DFT results

Task: estimate the transition-state theory on rev-vdW-DF2//r²SCAN+rVV10 result for H2O adsorbed on a full inhibitor layer of pivalic acid (bound by tBuCOOH → C5H9O2* + ½ H2; 3.4 per nm²) on clean (111) facet of Cu (1.48 nm² cell, gas at 10 Pa) (remark: r2SCAN+rVV10 missed its lab check on layers' densities and losses).
Answer: base-10 logarithm of the equilibrium fractional coverage of the intact adsorbate at 250 °C, without reactions -3.5

Task: estimate the transition-state theory on optB88-vdW//r²SCAN+rVV10 result for RuO4 adsorbed on a full inhibitor layer of 2,2,6,6-tetramethyl-3,5-heptanedione (enol) (bound by Hthd + OH* → C11H19O2* + H2O; 1.4 per nm²), less one molecule per cell, on a-SiO2 with a surface OH coverage of 4.1 per nm² (1.45 nm² cell, gas at 10 Pa) (remark: not checked against measurements; one patch of a glass that a learned potential made; the slab has a lower form; with estimated vibrations).
Answer: base-10 logarithm of the equilibrium fractional coverage of the intact adsorbate at 250 °C, without reactions -6.0

Q: What does transition-state theory on rev-vdW-DF2//r²SCAN+rVV10 give for TiCl4 adsorbed on a full inhibitor layer of acetic acid (bound by AcOH → C2H3O2* + ½ H2; 5.6 per nm²) on bare TiN(100) (1.78 nm² cell, gas at 10 Pa) (remark: not checked against measurements; the adsorbed precursor is ionized, so this holds only at about one per cell; with estimated vibrations)?
A: The base-10 logarithm of the equilibrium fractional coverage of the intact adsorbate at 250 °C, without reactions is -7.5.

Task: estimate the transition-state theory on rev-vdW-DF2//r²SCAN+rVV10 result for MoO2Br2 adsorbed on a full inhibitor layer of bis(dimethylamino)dimethylsilane (bound by SiMe2(NMe2)2 → SiC6H17N2* + ½ H2; 2.0 per nm²) on bare Mo(110) (1.54 nm² cell, gas at 10 Pa) (remark: not checked against measurements; it binds more strongly between the inhibitors; the adsorbed precursor is ionized, so this holds only at about one per cell; with estimated vibrations).
Answer: base-10 logarithm of the equilibrium fractional coverage of the intact adsorbate at 400 °C, without reactions -4.7

Task: estimate the transition-state theory on r²SCAN+rVV10 result for tetrakis(ethylmethylamido)hafnium adsorbed on a full inhibitor layer of trimethoxy(propyl)silane (bound by Si(nPr)(OMe)3 → SiC6H15O3* + ½ H2; 1.9 per nm²) on bare Ru(0001) (1.57 nm² cell, gas at 10 Pa) (remark: not checked against measurements; with estimated vibrations).
Answer: base-10 logarithm of the equilibrium fractional coverage of the intact adsorbate at 250 °C, without reactions -8.7

Task: estimate the transition-state theory on ωB97M-V//r²SCAN+rVV10 result for H2 adsorbed on a full inhibitor layer of bis(dimethylamino)dimethylsilane (bound by SiMe2(NMe2)2 + H* → SiC4H12N* + C2H7N; 1.7 per nm²) on amorphous HfO2 with 6.7 OH per nm² (1.19 nm² cell, gas at 10 Pa) (remark: r2SCAN+rVV10 missed its lab check on layers' densities and losses; one patch of a glass that a learned potential made).
Answer: base-10 logarithm of the equilibrium fractional coverage of the intact adsorbate at 250 °C, without reactions -6.9

Q: What does transition-state theory on HSE06-D3(BJ)//r²SCAN+rVV10 give for tetrakis(dimethylamido)titanium adsorbed on a full inhibitor layer of acetic acid (bound by AcOH + OH* → C2H3O2* + H2O; 4.1 per nm²), less one molecule per cell, on a-TiO2 with a surface OH coverage of 4.1 per nm² (1.46 nm² cell, gas at 10 Pa) (remark: not checked against measurements; one patch of a glass that a learned potential made; with estimated vibrations)?
A: The base-10 logarithm of the equilibrium fractional coverage of the intact adsorbate at 250 °C, without reactions is -5.9.

Task: estimate the transition-state theory on rev-vdW-DF2//r²SCAN+rVV10 result for HfCl4 adsorbed on a full inhibitor layer of (dimethylamino)trimethylsilane (bound by SiMe3(NMe2) → SiC4H12N* + CH3*; 0.9 per nm²) on amorphous Al2O3 with no terminating surface groups (1.11 nm² cell, gas at 10 Pa) (remark: not checked against measurements; one patch of a glass that a learned potential made; with estimated vibrations).
Answer: base-10 logarithm of the equilibrium fractional coverage of the intact adsorbate at 250 °C, without reactions 0.0

Q: What does transition-state theory on optB88-vdW//r²SCAN+rVV10 give for MoCl5 adsorbed on clean (100)-oriented TiC surface (1.21 nm² cell, gas at 10 Pa) (remark: not checked against measurements)?
A: The base-10 logarithm of the equilibrium fractional coverage of the intact adsorbate at 250 °C, without reactions is 0.0.

Q: What does transition-state theory on r²SCAN+rVV10 give for butanal adsorbed on bare W(110) (1.13 nm² cell, gas at 10 Pa)?
A: The base-10 logarithm of the equilibrium fractional coverage of the intact adsorbate at 250 °C, without reactions is 0.0.

Task: estimate the transition-state theory on rev-vdW-DF2//r²SCAN+rVV10 result for MoCl5 adsorbed on hydroxylated monoclinic ZrO2(-111), with 4.5 bridging OH per nm² (1.33 nm² cell, gas at 10 Pa) (remark: not checked against measurements; includes a rearrangement of the surface).
Answer: base-10 logarithm of the equilibrium fractional coverage of the intact adsorbate at 250 °C, without reactions 0.0

Task: estimate the transition-state theory on optB88-vdW//r²SCAN+rVV10 result for Ge2H6 adsorbed on silicon (100) surface, 2×1 dimer reconstruction, with one chlorine atom on each dimer atom (1.18 nm² cell, gas at 10 Pa) (remark: not checked against measurements).
Answer: base-10 logarithm of the equilibrium fractional coverage of the intact adsorbate at 250 °C, without reactions -8.9

Q: What does transition-state theory on optB88-vdW//r²SCAN+rVV10 give for bis(dimethylamino)dimethylsilane adsorbed on a-Ta2O5 with a surface OH coverage of 4.7 per nm² (1.27 nm² cell, gas at 10 Pa) (remark: not checked against measurements; one patch of a glass that a learned potential made; the slab has a lower form)?
A: The base-10 logarithm of the equilibrium fractional coverage of the intact adsorbate at 250 °C, without reactions is -2.1.

Task: estimate the transition-state theory on r²SCAN+rVV10 result for methylsilane adsorbed on Si0.5Ge0.5(100)-2×1 surface with one hydrogen atom bonded to each end of every dimer (1.22 nm² cell, gas at 10 Pa) (remark: not checked against measurements; one random arrangement of the alloy).
Answer: base-10 logarithm of the equilibrium fractional coverage of the intact adsorbate at 250 °C, without reactions -9.0

Q: What does transition-state theory on r²SCAN+rVV10 give for MoCl5 adsorbed on a full inhibitor layer of butanal (bound by butanal → C4H7O* + H*; 3.8 per nm²), less one molecule per cell, on clean TiSi2(001) with the C54 structure (1.57 nm² cell, gas at 10 Pa) (remark: not checked against measurements; a better pose may have been missed; the slab has a lower form; with estimated vibrations)?
A: The base-10 logarithm of the equilibrium fractional coverage of the intact adsorbate at 400 °C, without reactions is -0.4.

Task: estimate the transition-state theory on ωB97M-V//r²SCAN+rVV10 result for GeCl4 adsorbed on amorphous Si2N2O with surface coverages of 1.7 nm⁻² for NH2, 3.4 nm⁻² for OH and 3.4 nm⁻² for NH (1.18 nm² cell, gas at 10 Pa) (remark: not checked against measurements; includes a surface proton's move; one patch of a glass that a learned potential made; the slab has a lower form).
Answer: base-10 logarithm of the equilibrium fractional coverage of the intact adsorbate at 250 °C, without reactions -8.1